Compound	Symmetry	System	Method	Incompressibility [GPa]
HfBi2	P4/nmm	-	PET-MAD-S 1.6 (machine-learned potential)	82
Zr2CN	Pmmm	3 + 3 superlattice	DFT-PBEsol	251
trigonal Ti6AlSn intermetallic	P-3m1	superlattice, 2/2 stacking	DFT-PBEsol	124
orthorhombic niobium iridium platinum silicide Nb2IrPtSi2	Pmc21	superlattice, 1/1 stacking	DFT-PBEsol	250
ZrTiPt2Ni2Cd2	P-4m2	1 + 1 superlattice	MACE-MPA-0 (machine-learned potential)	150
orthorhombic TbYCuInC	Pmm2	superlattice, 2/2 stacking	SevenNet-0 (machine-learned potential)	84
Hg5ZnSeSTe4	P3m1	1 + 1 superlattice	Stillinger-Weber (force field)	49
orthorhombic Pt3Rh3Mg4In2 intermetallic	Pmma	superlattice, 2/2 stacking	PET-OMat-S (machine-learned potential)	125
rhombohedral ZrTl3Cd3 intermetallic	R-3m	superlattice, 1/1 stacking	PET-MAD-S 1.6 (machine-learned potential)	48
hexagonal InSnCu2 intermetallic	P-6m2	superlattice, 1/1 stacking	PET-OMAD-S (machine-learned potential)	84
rhombohedral Ta3W3Au2 intermetallic	R-3	superlattice, 2/2 stacking	PET-OMAD-S (machine-learned potential)	233
FePd2Cu	P4/mmm	-	MACE-MPA-0 (machine-learned potential)	159
tetragonal calcium disilicide	-	-	DFT-r2SCAN	66
tetragonal TiTaCu intermetallic	P4/nmm	-	SevenNet-l3i5 (machine-learned potential)	168
rhombohedral Sc4CuAuZnAl	R3m	superlattice, 1/1 stacking	MACE-MPA-0 (machine-learned potential)	76
Mo4IrRhCo2	P4/mmm	1 + 1 superlattice	DFT-PBEsol	298